Simulation summary

At the r²SCAN level, an O vacancy (charge +1; the missing O was bonded to 3 In; nearest metals In at 2.2 Å, In at 2.3 Å, In at 2.8 Å, Zn at 3.6 Å and In at 3.7 Å) in a-InGaZnO (In:Ga:Zn = 10:1:1) (remark: not checked against measurements; a learned potential made the glass; it may ionize in a larger cell; this form is never the stable one in HSE06) shows a square root of the second central moment of the full EPR spectrum due to In, Ga and H hyperfine interactions of 305.9 mT, an rms width of the whole ESR spectrum from In, Ga and H hyperfine coupling with the dominant nucleus omitted of 97.2 mT and a participation ratio (PR) of the spin density as a fraction of a roughly 180-atom cell of 0.062. At the HSE06 on r²SCAN geometries level, an O vacancy holding one H (charge 0; as H on metal; the missing O was bonded to 4 Ga; nearest metals Ga at 1.7 Å, Ga at 2.0 Å, Ga at 2.1 Å, Ga at 2.1 Å and Ga at 3.3 Å) in amorphous indium-gallium oxide (1:2 In:Ga) (remark: not checked against measurements; a learned potential made the glass; this form is never the stable one in HSE06) shows a square root of the second central moment of the full EPR spectrum due to In, Ga and H hyperfine interactions of 73.4 mT, an rms width of the whole ESR spectrum from In, Ga and H hyperfine coupling with the dominant nucleus omitted of 36.6 mT and a participation ratio (PR) of the spin density as a fraction of a roughly 180-atom cell of 0.038. According to LAK on r²SCAN geometries, an O vacancy holding one H (charge 0; as H on metal; the missing O was bonded to 2 In and 2 Zn; nearest metals Zn at 1.8 Å, In at 2.1 Å, Zn at 2.5 Å, In at 2.5 Å and Zn at 3.7 Å) in amorphous In-Ga-Zn oxide (In:Ga:Zn = 3:1:1) (remark: not checked against measurements; a learned potential made the glass; it may ionize in a larger cell; this form is never the stable one in HSE06) has a square root of the second central moment of the full EPR spectrum due to In, Ga and H hyperfine interactions of 155.2 mT, an rms width of the whole ESR spectrum from In, Ga and H hyperfine coupling with the dominant nucleus omitted of 21.5 mT and a participation ratio (PR) of the spin density as a fraction of a roughly 170-atom cell of 0.025. At the HSE06 on r²SCAN geometries level, an O vacancy holding one H (charge 0; as H on metal; the missing O was bonded to 1 In, 1 Ga and 1 Zn; nearest metals Ga at 1.8 Å, Zn at 2.2 Å, In at 2.5 Å, Zn at 3.2 Å and Ga at 3.2 Å) in a-InGaZnO (In:Ga:Zn = 1:2:1) (remark: not checked against measurements; a learned potential made the glass; this form is never the stable one in HSE06) shows a square root of the second central moment of the full EPR spectrum due to In, Ga and H hyperfine interactions of 118.1 mT, an rms width of the whole ESR spectrum from In, Ga and H hyperfine coupling with the dominant nucleus omitted of 10.5 mT and a participation ratio (PR) of the spin density as a fraction of a roughly 170-atom cell of 0.026. At the r²SCAN level, an O vacancy holding one H (charge 0; as H on metal; the missing O was bonded to 3 In; nearest metals In at 2.2 Å, In at 2.3 Å, In at 2.4 Å, Zn at 3.2 Å and In at 3.7 Å) in amorphous InGaZnO4 of low density (4.75 g/cm³) (remark: not checked against measurements; a learned potential made the glass; it may ionize in a larger cell; this form is never the stable one in HSE06) shows a square root of the second central moment of the full EPR spectrum due to In, Ga and H hyperfine interactions of 50.0 mT, an rms width of the whole ESR spectrum from In, Ga and H hyperfine coupling with the dominant nucleus omitted of 19.0 mT and a participation ratio (PR) of the spin density as a fraction of a roughly 170-atom cell of 0.034.